Computed values

At the r2SCAN level, Ga3 In3 La2 Y1 (#38) shows a mean distance from La to its 11 nearest neighbours of 3.361 Å.